Q: What does r²SCAN give for AgAs2 (Pca21)?
A: The r2SCAN phonon thermal conductivity in the a direction at 300 K from Boltzmann transport theory is 0.83 W m-1 K-1, the κ$_{ph}$(300 K) parallel to b from the Peierls–Boltzmann equation at the r²SCAN level is 0.83 W m-1 K-1, the κ$_{L}$ along c at 300 K (r2SCAN-BTE) is 0.47 W m-1 K-1, the thermal-conductivity-weighted median phonon mean free path at 300 K from r2SCAN BTE calculations is 24.2 nm, the r2SCAN-BTE orientationally averaged lattice thermal conductivity at 300 K in the isotopically pure limit is 0.71 W m-1 K-1 and the Γ$_{4ph}$/Γ$_{total}$ of heat-carrying phonons at 300 K (r2SCAN, BTE) is 18.0 %.

Task: estimate the r²SCAN result for Ba5Nb4O15 (P-3m1).
Answer: r2SCAN phonon thermal conductivity in the a direction at 300 K from Boltzmann transport theory 2.92 W m-1 K-1, κ$_{ph}$(300 K) parallel to b from the Peierls–Boltzmann equation at the r²SCAN level 2.92 W m-1 K-1, κ$_{L}$ along c at 300 K (r2SCAN-BTE) 2.04 W m-1 K-1, thermal-conductivity-weighted median phonon mean free path at 300 K from r2SCAN BTE calculations 22.7 nm, r2SCAN-BTE orientationally averaged lattice thermal conductivity at 300 K in the isotopically pure limit 2.63 W m-1 K-1 and Γ$_{4ph}$/Γ$_{total}$ of heat-carrying phonons at 300 K (r2SCAN, BTE) 8.9 %

Task: estimate the r²SCAN result for pyrochlore La$_{2}$Hf$_{2}$O$_{7}$ (Fd-3m).
Answer: r2SCAN phonon thermal conductivity in the a direction at 300 K from Boltzmann transport theory 2.75 W m-1 K-1, κ$_{ph}$(300 K) parallel to b from the Peierls–Boltzmann equation at the r²SCAN level 2.75 W m-1 K-1, κ$_{L}$ along c at 300 K (r2SCAN-BTE) 2.75 W m-1 K-1, thermal-conductivity-weighted median phonon mean free path at 300 K from r2SCAN BTE calculations 19.6 nm, r2SCAN-BTE orientationally averaged lattice thermal conductivity at 300 K in the isotopically pure limit 2.75 W m-1 K-1 and Γ$_{4ph}$/Γ$_{total}$ of heat-carrying phonons at 300 K (r2SCAN, BTE) 15.6 %

Q: What does r²SCAN give for K$_{2}$TaSbO$_{6}$ (P23)?
A: The r2SCAN phonon thermal conductivity in the a direction at 300 K from Boltzmann transport theory is 1.38 W m-1 K-1, the κ$_{ph}$(300 K) parallel to b from the Peierls–Boltzmann equation at the r²SCAN level is 1.38 W m-1 K-1, the κ$_{L}$ along c at 300 K (r2SCAN-BTE) is 1.38 W m-1 K-1, the thermal-conductivity-weighted median phonon mean free path at 300 K from r2SCAN BTE calculations is 15.8 nm, the r2SCAN-BTE orientationally averaged lattice thermal conductivity at 300 K in the isotopically pure limit is 1.38 W m-1 K-1 and the Γ$_{4ph}$/Γ$_{total}$ of heat-carrying phonons at 300 K (r2SCAN, BTE) is 9.8 %.

Task: estimate the r2SCAN+rVV10 result for BaSr$_{3}$Zn$_{4}$Sn$_{19}$ (R3).
Answer: r2SCAN phonon thermal conductivity in the a direction at 300 K from Boltzmann transport theory 0.31 W m-1 K-1, κ$_{ph}$(300 K) parallel to b from the Peierls–Boltzmann equation at the r²SCAN level 0.31 W m-1 K-1, κ$_{L}$ along c at 300 K (r2SCAN-BTE) 0.32 W m-1 K-1, thermal-conductivity-weighted median phonon mean free path at 300 K from r2SCAN BTE calculations 4.1 nm, r2SCAN-BTE orientationally averaged lattice thermal conductivity at 300 K in the isotopically pure limit 0.31 W m-1 K-1 and Γ$_{4ph}$/Γ$_{total}$ of heat-carrying phonons at 300 K (r2SCAN, BTE) 17.0 %

Q: What does r²SCAN give for HfSnO4 (Pmmm)?
A: The r2SCAN phonon thermal conductivity in the a direction at 300 K from Boltzmann transport theory is 20.56 W m-1 K-1, the κ$_{ph}$(300 K) parallel to b from the Peierls–Boltzmann equation at the r²SCAN level is 23.00 W m-1 K-1, the κ$_{L}$ along c at 300 K (r2SCAN-BTE) is 36.31 W m-1 K-1, the thermal-conductivity-weighted median phonon mean free path at 300 K from r2SCAN BTE calculations is 52.3 nm, the r2SCAN-BTE orientationally averaged lattice thermal conductivity at 300 K in the isotopically pure limit is 27.18 W m-1 K-1 and the Γ$_{4ph}$/Γ$_{total}$ of heat-carrying phonons at 300 K (r2SCAN, BTE) is 4.4 %.

Task: estimate the r²SCAN result for Ba$_{2}$SiSb$_{4}$ (P-1) (remark: without scattering by electrons; metallic, and in good metals electrons carry most of the heat; the lattice part leaves out scattering by electrons, so may be too high).
Answer: r2SCAN phonon thermal conductivity in the a direction at 300 K from Boltzmann transport theory 1.00 W m-1 K-1, κ$_{ph}$(300 K) parallel to b from the Peierls–Boltzmann equation at the r²SCAN level 1.42 W m-1 K-1, κ$_{L}$ along c at 300 K (r2SCAN-BTE) 1.00 W m-1 K-1, r2SCAN-BTE orientationally averaged lattice thermal conductivity at 300 K in the isotopically pure limit 1.16 W m-1 K-1 and largest principal value of the r2SCAN BTE lattice thermal conductivity tensor at 300 K 1.46 W m-1 K-1

Task: estimate the r²SCAN result for ordered Mg$_{0.75}$Zn$_{0.25}$S (P-43m).
Answer: r2SCAN phonon thermal conductivity in the a direction at 300 K from Boltzmann transport theory 17.72 W m-1 K-1, κ$_{ph}$(300 K) parallel to b from the Peierls–Boltzmann equation at the r²SCAN level 17.72 W m-1 K-1, κ$_{L}$ along c at 300 K (r2SCAN-BTE) 17.72 W m-1 K-1, thermal-conductivity-weighted median phonon mean free path at 300 K from r2SCAN BTE calculations 70.3 nm, r2SCAN-BTE orientationally averaged lattice thermal conductivity at 300 K in the isotopically pure limit 18.65 W m-1 K-1 and Γ$_{4ph}$/Γ$_{total}$ of heat-carrying phonons at 300 K (r2SCAN, BTE) 9.0 %

Task: estimate the r²SCAN result for ordered Sc$_{2}$Se$_{2.5}$S$_{0.5}$ (C2/m) (remark: without scattering by electrons).
Answer: r2SCAN phonon thermal conductivity in the a direction at 300 K from Boltzmann transport theory 2.95 W m-1 K-1, κ$_{ph}$(300 K) parallel to b from the Peierls–Boltzmann equation at the r²SCAN level 5.55 W m-1 K-1, κ$_{L}$ along c at 300 K (r2SCAN-BTE) 2.06 W m-1 K-1, r2SCAN-BTE orientationally averaged lattice thermal conductivity at 300 K in the isotopically pure limit 3.56 W m-1 K-1 and largest principal value of the r2SCAN BTE lattice thermal conductivity tensor at 300 K 5.55 W m-1 K-1

Q: What does r²SCAN give for MgPtTeO$_{6}$ (P321)?
A: The r2SCAN phonon thermal conductivity in the a direction at 300 K from Boltzmann transport theory is 26.01 W m-1 K-1, the κ$_{ph}$(300 K) parallel to b from the Peierls–Boltzmann equation at the r²SCAN level is 26.01 W m-1 K-1, the κ$_{L}$ along c at 300 K (r2SCAN-BTE) is 24.96 W m-1 K-1, the thermal-conductivity-weighted median phonon mean free path at 300 K from r2SCAN BTE calculations is 191.9 nm, the r2SCAN-BTE orientationally averaged lattice thermal conductivity at 300 K in the isotopically pure limit is 26.30 W m-1 K-1 and the Γ$_{4ph}$/Γ$_{total}$ of heat-carrying phonons at 300 K (r2SCAN, BTE) is 1.8 %.

Task: estimate the r²SCAN result for Y5ScN6 (C2/m).
Answer: r2SCAN phonon thermal conductivity in the a direction at 300 K from Boltzmann transport theory 7.89 W m-1 K-1, κ$_{ph}$(300 K) parallel to b from the Peierls–Boltzmann equation at the r²SCAN level 7.61 W m-1 K-1, κ$_{L}$ along c at 300 K (r2SCAN-BTE) 7.65 W m-1 K-1, thermal-conductivity-weighted median phonon mean free path at 300 K from r2SCAN BTE calculations 34.9 nm, r2SCAN-BTE orientationally averaged lattice thermal conductivity at 300 K in the isotopically pure limit 7.70 W m-1 K-1 and Γ$_{4ph}$/Γ$_{total}$ of heat-carrying phonons at 300 K (r2SCAN, BTE) 15.5 %

Task: estimate the r2SCAN+rVV10 result for AgMgGaSe$_{3}$ (Cm).
Answer: r2SCAN phonon thermal conductivity in the a direction at 300 K from Boltzmann transport theory 1.18 W m-1 K-1, κ$_{ph}$(300 K) parallel to b from the Peierls–Boltzmann equation at the r²SCAN level 2.05 W m-1 K-1, κ$_{L}$ along c at 300 K (r2SCAN-BTE) 1.17 W m-1 K-1, thermal-conductivity-weighted median phonon mean free path at 300 K from r2SCAN BTE calculations 14.4 nm, r2SCAN-BTE orientationally averaged lattice thermal conductivity at 300 K in the isotopically pure limit 1.52 W m-1 K-1 and Γ$_{4ph}$/Γ$_{total}$ of heat-carrying phonons at 300 K (r2SCAN, BTE) 31.8 %

Task: estimate the r²SCAN result for wolframite InTaO4 (P2/c).
Answer: r2SCAN phonon thermal conductivity in the a direction at 300 K from Boltzmann transport theory 12.72 W m-1 K-1, κ$_{ph}$(300 K) parallel to b from the Peierls–Boltzmann equation at the r²SCAN level 9.54 W m-1 K-1, κ$_{L}$ along c at 300 K (r2SCAN-BTE) 16.02 W m-1 K-1, thermal-conductivity-weighted median phonon mean free path at 300 K from r2SCAN BTE calculations 48.8 nm, r2SCAN-BTE orientationally averaged lattice thermal conductivity at 300 K in the isotopically pure limit 12.77 W m-1 K-1 and Γ$_{4ph}$/Γ$_{total}$ of heat-carrying phonons at 300 K (r2SCAN, BTE) 3.6 %

Q: What does r²SCAN give for La3Au3BiSb3 (R3m) (remark: without scattering by electrons; metallic, and in good metals electrons carry most of the heat; the lattice part leaves out scattering by electrons, so may be too high)?
A: The r2SCAN phonon thermal conductivity in the a direction at 300 K from Boltzmann transport theory is 0.87 W m-1 K-1, the κ$_{ph}$(300 K) parallel to b from the Peierls–Boltzmann equation at the r²SCAN level is 0.87 W m-1 K-1, the κ$_{L}$ along c at 300 K (r2SCAN-BTE) is 0.32 W m-1 K-1, the r2SCAN-BTE orientationally averaged lattice thermal conductivity at 300 K in the isotopically pure limit is 0.69 W m-1 K-1 and the largest principal value of the r2SCAN BTE lattice thermal conductivity tensor at 300 K is 0.87 W m-1 K-1.

Task: estimate the r2SCAN+rVV10 result for In4AsP3 (P-43m).
Answer: r2SCAN phonon thermal conductivity in the a direction at 300 K from Boltzmann transport theory 41.22 W m-1 K-1, κ$_{ph}$(300 K) parallel to b from the Peierls–Boltzmann equation at the r²SCAN level 41.22 W m-1 K-1, κ$_{L}$ along c at 300 K (r2SCAN-BTE) 41.22 W m-1 K-1, thermal-conductivity-weighted median phonon mean free path at 300 K from r2SCAN BTE calculations 763.8 nm, r2SCAN-BTE orientationally averaged lattice thermal conductivity at 300 K in the isotopically pure limit 41.38 W m-1 K-1 and Γ$_{4ph}$/Γ$_{total}$ of heat-carrying phonons at 300 K (r2SCAN, BTE) 29.5 %

Task: estimate the r2SCAN+rVV10 result for Cs$_{2}$Ag$_{2}$Cu$_{2}$TaVTe$_{8}$ (P2).
Answer: r2SCAN phonon thermal conductivity in the a direction at 300 K from Boltzmann transport theory 0.90 W m-1 K-1, κ$_{ph}$(300 K) parallel to b from the Peierls–Boltzmann equation at the r²SCAN level 0.78 W m-1 K-1, κ$_{L}$ along c at 300 K (r2SCAN-BTE) 0.32 W m-1 K-1, thermal-conductivity-weighted median phonon mean free path at 300 K from r2SCAN BTE calculations 15.0 nm, r2SCAN-BTE orientationally averaged lattice thermal conductivity at 300 K in the isotopically pure limit 0.67 W m-1 K-1 and Γ$_{4ph}$/Γ$_{total}$ of heat-carrying phonons at 300 K (r2SCAN, BTE) 13.0 %